According to SevenNet-l3i5 (machine-learned potential), Zr2Sr2SSe5 [Amm2, orthorhombic] (remark: without LO-TO splitting) has a highest zone-center phonon of 345 cm-1.

At the GGA-PBE level, VTi3HfN5 [Cm, monoclinic] (ε_biax = +2% in the (100) plane) shows a calculated band gap of 0.00 eV.

At the GGA-PBE level, HfZrO4 [P-4m2, tetragonal] (at 6 GPa) shows a change in volume of -3.227 %.

At the DFT-LDA level, B2NAs [P-6m2] shows a volume of 12.7 Å³/atom.

According to GGA-PBEsol, Al4TaTi [Amm2, orthorhombic] (ε = -3% along [010], all other strain components zero) has a density of states within about 0.2 eV of the Fermi level of 0.415 states/eV per atom, an energy relative to the unstrained cell of 10.26 meV/atom and a uniaxial stress, positive in tension of -7.155 GPa.

At the rigid-ion Morse (force field) level, TiSiO4 [C2, monoclinic] (ε_biax = +1% in the (001) plane) shows an energy relative to the unstrained cell of 2.449 meV/atom and a mean in-plane stress, positive in tension of 1.946 GPa.

According to GGA-PBE, HgPb3Te4 [R3m, rhombohedral] has a formation energy of -0.22 eV/atom.

According to GGA-PBEsol, AlScIn2O6 [P-6m2, hexagonal] (remark: without LO-TO splitting) has a highest zone-center phonon of 732 cm-1.

According to PBE0@PBE, YNaSe2 [R-3m, rhombohedral] has a calculated smallest direct gap of 4.585 eV.

According to GGA-PBEsol, YVO4 [I41/amd] (+3% uniaxial strain along [110], other dimensions held) has an energy relative to the unstrained cell of 5.317 meV/atom and a uniaxial stress, positive in tension of 4.585 GPa.

At the WC level, TiRu2HfO8 [P4mm, tetragonal] (remark: doubtful: it includes the strain energy of another functional's geometry) shows a formation energy of -2.02 eV/atom.

According to revTPSS, PbHgMn4 [P-6m2, hexagonal] (ε_biax = +2.4% in the (10-10) plane) has a density of states within about 0.2 eV of the Fermi level of 0.858 states/eV per atom, a spin polarisation near the Fermi level of 10.09 % and a largest spin moment on one atom of 3.678 μB.